Crystal  Case  Theory  Remark  Result
amorphous In-Ga-O with In:Ga = 3:1  In atom (bonded to 6 O at 2.07 to 2.49 Å), defect-free, melt-quenched sample 8  LAK on r2SCAN geometries  such values missed their lab check, which had only other elements; a learned potential made the glass; the sign means little, as η is near 1  ¹¹⁵In C_Q -224 MHz
amorphous In-Ga-Zn oxide (In:Ga:Zn = 3:1:1)  In atom (bonded to 5 O; to 6 O without the defect; 2.73 Å from the defect) at an O vacancy holding one H (charge +1; as H on metal; the missing O was bonded to 2 In and 2 Zn; nearest metals Zn at 1.7 Å, Zn at 1.8 Å, In at 2.5 Å, In at 2.7 Å and Zn at 3.6 Å)  LAK on r2SCAN geometries  such values missed their lab check, which had only other elements; a learned potential made the glass  ¹¹⁵In C_Q 175 MHz
melt-quenched amorphous InGaZnO4 (quench rate 3 K/ps)  In atom (with a share of the trapped electrons; neighbours O at 2.20, 2.27, 2.28, 2.29 and 2.41 Å; nearest metal Ga at 2.86 Å; 1.78 Å from the defect) at an O vacancy with one H 2.3 Å away (charge -1; as H on metal; the missing O was bonded to 2 In and 1 Ga; the metals nearest to the vacant site are Ga at 1.4 Å, In at 1.8 Å, In at 2.2 Å, Ga at 3.3 Å and Zn at 3.5 Å)  LAK on r2SCAN geometries  such values missed their lab check, which had only other elements; a learned potential made the glass; metals trap two of the electrons, and in HSE06 such forms are almost never as stable as charge +1  ¹¹⁵In C_Q -224 MHz; η_Q 0.79
amorphous In-Ga-O with In:Ga = 2:1  In atom (bonded to 6 O; to 7 O without the defect; 2.38 Å from the defect) at an O vacancy (charge 0; the missing O was bonded to 2 In and 2 Ga; nearest metals Ga at 1.6 Å, In at 2.1 Å, Ga at 2.2 Å, In at 2.4 Å and Ga at 3.4 Å)  HSE06 on r2SCAN geometries  such values missed their lab check, which had only other elements; a learned potential made the glass; the structure isn't a minimum in HSE06  ¹¹⁵In C_Q -292 MHz
amorphous In-Zn-O with In:Zn = 5:1  In atom (bonded to 5 O; to 4 O without the defect; 2.94 Å from the defect) at interstitial H (charge -1; as a hydroxyl; nearest metals In at 2.7 Å, In at 2.7 Å, In at 2.9 Å, In at 3.3 Å and In at 3.3 Å)  LAK on r2SCAN geometries  such values missed their lab check, which had only other elements; a learned potential made the glass; metals trap two of the electrons, and in HSE06 such forms are almost never as stable as charge +1; includes a lasting rearrangement of the glass  ¹¹⁵In C_Q -232 MHz
amorphous In-Ga-Zn oxide (In:Ga:Zn = 3:2:1)  In atom (bonded to 6 O; 3.94 Å from the defect) at interstitial H (charge +1; as a hydroxyl; nearest metals Ga at 2.4 Å, In at 2.6 Å, Ga at 2.7 Å, Ga at 3.1 Å and Ga at 3.2 Å)  DFT (r2SCAN)  such values missed their lab check, which had only other elements; a learned potential made the glass; includes a lasting rearrangement of the glass  ¹¹⁵In C_Q -143 MHz; η_Q 0.74